First-principles data

crystal	symmetry	system	functional	remark	isotropic ¹⁷⁷Hf hyperfine coupling a [MHz]	axial ¹⁷⁷Hf hyperfine coupling b (A∥ = a + 2b) [MHz]
o-hafnia	Pca2₁	H-N pair (Hᵢ–N_O), charge -1, spin 1/2, on the O site with 3 Hf at a mean 2.10 Å, about C1 symmetry, nucleus: Hf with 7 O at 2.07 to 2.39 Å, 3.21 Å from the atom with the most spin	HSE06	hardly checked against measurements for such a metal; this charge is never the stable one; the electron may be partly the host's own; the orbital term is left out, and may be large; the isotropic part lacks core polarization	-8.98	5.59